compound	symmetry	method	result
SnZnPAs	No. 160	MACE-MPA-0 (machine-learned potential)	elastic stiffness coefficient c44 15.25 GPa; Poisson's ratio from the Hill-averaged bulk and shear moduli 0.305; isotropic aggregate VP 4.055 km s⁻¹; speed of sound (shear waves, polycrystal) 2.149 km s⁻¹; Debye temperature ΘD from the average sound velocity 244.9 K
ScPtNiSn	F-43m	DFT-PBEsol	elastic stiffness coefficient c44 65.14 GPa; ħω_p (directional average) 4.506 eV; directionally averaged resistivity–mean free path product 11.72 10⁻¹⁶ Ω m²; Poisson's ratio from the Hill-averaged bulk and shear moduli 0.411
MoTi3C2N2	No. 99	PET-OMAD-S (machine-learned potential)	elastic stiffness coefficient c44 119.9 GPa; Poisson's ratio from the Hill-averaged bulk and shear moduli 0.257; isotropic aggregate VP 8.709 km s⁻¹; speed of sound (shear waves, polycrystal) 4.981 km s⁻¹; Debye temperature ΘD from the average sound velocity 773.2 K
Al2Zn2Sr	No. 139	SevenNet-0 (machine-learned potential)	elastic stiffness coefficient c44 24.36 GPa; Poisson's ratio from the Hill-averaged bulk and shear moduli 0.345; isotropic aggregate VP 4.339 km s⁻¹; speed of sound (shear waves, polycrystal) 2.111 km s⁻¹; Debye temperature ΘD from the average sound velocity 256.6 K
NiFe3Ta2	No. 166	PET-OMat-S (machine-learned potential)	elastic stiffness coefficient c44 79.91 GPa; Poisson's ratio from the Hill-averaged bulk and shear moduli 0.282; isotropic aggregate VP 4.940 km s⁻¹; speed of sound (shear waves, polycrystal) 2.723 km s⁻¹; Debye temperature ΘD from the average sound velocity 384.0 K
HfNi2P2	P-3m1	PET-OMAD-S (machine-learned potential)	elastic stiffness coefficient c44 64.20 GPa; Poisson's ratio from the Hill-averaged bulk and shear moduli 0.327; isotropic aggregate VP 5.542 km s⁻¹; speed of sound (shear waves, polycrystal) 2.809 km s⁻¹; Debye temperature ΘD from the average sound velocity 390.1 K
Cu3NaS2	No. 164	PET-OMAD-S (machine-learned potential)	elastic stiffness coefficient c44 11.76 GPa; Poisson's ratio from the Hill-averaged bulk and shear moduli 0.311; isotropic aggregate VP 3.106 km s⁻¹; speed of sound (shear waves, polycrystal) 1.627 km s⁻¹; Debye temperature ΘD from the average sound velocity 199.3 K
Al3AuCu2Zr3	No. 189	PET-MAD-S 1.6 (machine-learned potential)	elastic stiffness coefficient c44 86.15 GPa; Poisson's ratio from the Hill-averaged bulk and shear moduli 0.285; isotropic aggregate VP 5.388 km s⁻¹; speed of sound (shear waves, polycrystal) 2.954 km s⁻¹; Debye temperature ΘD from the average sound velocity 379.7 K
Pb7S3Se4	No. 160	PET-OMAD-S (machine-learned potential)	elastic stiffness coefficient c44 43.56 GPa; Poisson's ratio from the Hill-averaged bulk and shear moduli 0.296; isotropic aggregate VP 3.169 km s⁻¹; speed of sound (shear waves, polycrystal) 1.706 km s⁻¹; Debye temperature ΘD from the average sound velocity 188.4 K
Al4In4NAs7	No. 160	PET-MAD-S 1.6 (machine-learned potential)	elastic stiffness coefficient c44 29.12 GPa; Poisson's ratio from the Hill-averaged bulk and shear moduli 0.289; Vickers hardness HV from an empirical formula 5.003 GPa; isotropic aggregate VP 4.812 km s⁻¹; speed of sound (shear waves, polycrystal) 2.622 km s⁻¹; Debye temperature ΘD from the average sound velocity 302.7 K
In2S2Te	No. 109	PET-OMAD-S (machine-learned potential)	elastic stiffness coefficient c44 11.05 GPa; Poisson's ratio from the Hill-averaged bulk and shear moduli 0.246; isotropic aggregate VP 2.689 km s⁻¹; speed of sound (shear waves, polycrystal) 1.560 km s⁻¹; Debye temperature ΘD from the average sound velocity 164.3 K
Ga2Al4P3Bi3	No. 115	DFT-PBEsol	elastic stiffness coefficient c44 36.21 GPa; Poisson's ratio from the Hill-averaged bulk and shear moduli 0.285; isotropic aggregate VP 4.328 km s⁻¹; speed of sound (shear waves, polycrystal) 2.374 km s⁻¹; Debye temperature ΘD from the average sound velocity 267.7 K
GaIn2AgF6	No. 164	PET-MAD-S 1.6 (machine-learned potential)	elastic stiffness coefficient c44 1.57 GPa; Poisson's ratio from the Hill-averaged bulk and shear moduli 0.229
In7NAs6	No. 160	SevenNet-l3i5 (machine-learned potential)	elastic stiffness coefficient c44 18.30 GPa; Poisson's ratio from the Hill-averaged bulk and shear moduli 0.347; Vickers hardness HV from an empirical formula 2.671 GPa; isotropic aggregate VP 3.711 km s⁻¹; speed of sound (shear waves, polycrystal) 1.797 km s⁻¹; Debye temperature ΘD from the average sound velocity 199.3 K
Bi2Ba3O8	No. 166	MACE-MPA-0 (machine-learned potential)	elastic stiffness coefficient c44 6.40 GPa; Poisson's ratio from the Hill-averaged bulk and shear moduli 0.382
ZnSnSbBi	No. 160	PET-OMat-S (machine-learned potential)	elastic stiffness coefficient c44 13.41 GPa; Poisson's ratio from the Hill-averaged bulk and shear moduli 0.321; isotropic aggregate VP 2.981 km s⁻¹; speed of sound (shear waves, polycrystal) 1.531 km s⁻¹; Debye temperature ΘD from the average sound velocity 156.7 K
Ga2Al2BP5	R3m	GFN1-xTB (tight binding)	elastic stiffness coefficient c44 36.88 GPa; Poisson's ratio from the Hill-averaged bulk and shear moduli 0.289; Vickers hardness HV from an empirical formula 5.978 GPa; isotropic aggregate VP 6.688 km s⁻¹; speed of sound (shear waves, polycrystal) 3.641 km s⁻¹; Debye temperature ΘD from the average sound velocity 445.7 K
Pb2ZrS5Se	No. 156	rVV10	elastic stiffness coefficient c44 3.56 GPa; Poisson's ratio from the Hill-averaged bulk and shear moduli 0.349
Ga2Zn3O6	No. 160	PET-OMat-S (machine-learned potential)	elastic stiffness coefficient c44 49.98 GPa; Poisson's ratio from the Hill-averaged bulk and shear moduli 0.351; isotropic aggregate VP 6.198 km s⁻¹; speed of sound (shear waves, polycrystal) 2.966 km s⁻¹; Debye temperature ΘD from the average sound velocity 438.7 K
Al2ZnPtLa	No. 107	SevenNet-l3i5 (machine-learned potential)	elastic stiffness coefficient c44 18.06 GPa; Poisson's ratio from the Hill-averaged bulk and shear moduli 0.408; isotropic aggregate VP 3.778 km s⁻¹; speed of sound (shear waves, polycrystal) 1.492 km s⁻¹; Debye temperature ΘD from the average sound velocity 184.6 K
In3SbSe2	I4/mmm	MACE-MPA-0 (machine-learned potential)	elastic stiffness coefficient c44 15.70 GPa; Poisson's ratio from the Hill-averaged bulk and shear moduli 0.284; isotropic aggregate VP 3.241 km s⁻¹; speed of sound (shear waves, polycrystal) 1.779 km s⁻¹; Debye temperature ΘD from the average sound velocity 197.2 K
Hf2BSe	No. 160	MACE-MPA-0 (machine-learned potential)	elastic stiffness coefficient c44 102.7 GPa; Poisson's ratio from the Hill-averaged bulk and shear moduli 0.254; isotropic aggregate VP 5.226 km s⁻¹; speed of sound (shear waves, polycrystal) 3.000 km s⁻¹; Debye temperature ΘD from the average sound velocity 386.0 K
W3MoN4	P-6m2	PET-OMAD-S (machine-learned potential)	elastic stiffness coefficient c44 82.35 GPa; Poisson's ratio from the Hill-averaged bulk and shear moduli 0.353; isotropic aggregate VP 5.910 km s⁻¹; speed of sound (shear waves, polycrystal) 2.819 km s⁻¹; Debye temperature ΘD from the average sound velocity 437.5 K
Pd2PtZr	No. 123	DFT-PBEsol	elastic stiffness coefficient c44 114.4 GPa; Poisson's ratio from the Hill-averaged bulk and shear moduli 0.302; isotropic aggregate VP 5.120 km s⁻¹; speed of sound (shear waves, polycrystal) 2.725 km s⁻¹; Debye temperature ΘD from the average sound velocity 361.8 K
LuZrTi2P2	I4mm	PET-OMat-S (machine-learned potential)	elastic stiffness coefficient c44 88.11 GPa; Poisson's ratio from the Hill-averaged bulk and shear moduli 0.236; isotropic aggregate VP 5.828 km s⁻¹; speed of sound (shear waves, polycrystal) 3.425 km s⁻¹; Debye temperature ΘD from the average sound velocity 438.3 K
AuAgCs2Te2	No. 187	DFT-PBEsol	elastic stiffness coefficient c44 11.70 GPa; Poisson's ratio from the Hill-averaged bulk and shear moduli 0.287; isotropic aggregate VP 2.753 km s⁻¹; speed of sound (shear waves, polycrystal) 1.504 km s⁻¹; Debye temperature ΘD from the average sound velocity 151.6 K
ReLi2Cl6	No. 148	HSE06+D3(BJ)	elastic stiffness coefficient c44 6.55 GPa; highest spin moment of any atom 2.115 μ_B; Poisson's ratio from the Hill-averaged bulk and shear moduli 0.250
Hg4CdS2Se3	No. 160	PET-OMAD-S (machine-learned potential)	elastic stiffness coefficient c44 12.18 GPa; Poisson's ratio from the Hill-averaged bulk and shear moduli 0.376; isotropic aggregate VP 3.119 km s⁻¹; speed of sound (shear waves, polycrystal) 1.392 km s⁻¹; Debye temperature ΘD from the average sound velocity 155.4 K
VTe4	P4/mcc	DFT-PBEsol	elastic stiffness coefficient c44 7.16 GPa; Poisson's ratio from the Hill-averaged bulk and shear moduli 0.315; isotropic aggregate VP 2.946 km s⁻¹; speed of sound (shear waves, polycrystal) 1.532 km s⁻¹; Debye temperature ΘD from the average sound velocity 169.9 K
ZnHgSeTe	No. 160	DFT-PBEsol	elastic stiffness coefficient c44 16.00 GPa; Poisson's ratio from the Hill-averaged bulk and shear moduli 0.344; isotropic aggregate VP 3.189 km s⁻¹; speed of sound (shear waves, polycrystal) 1.554 km s⁻¹; Debye temperature ΘD from the average sound velocity 170.7 K
RbCsSc2Se4	P-6m2	PET-MAD-S 1.6 (machine-learned potential)	elastic stiffness coefficient c44 25.71 GPa; Poisson's ratio from the Hill-averaged bulk and shear moduli 0.231; isotropic aggregate VP 4.087 km s⁻¹; speed of sound (shear waves, polycrystal) 2.418 km s⁻¹; Debye temperature ΘD from the average sound velocity 261.3 K
V2TiC2	No. 166	PET-MAD-S 1.6 (machine-learned potential)	elastic stiffness coefficient c44 95.03 GPa; Poisson's ratio from the Hill-averaged bulk and shear moduli 0.234; isotropic aggregate VP 8.113 km s⁻¹; speed of sound (shear waves, polycrystal) 4.784 km s⁻¹; Debye temperature ΘD from the average sound velocity 719.7 K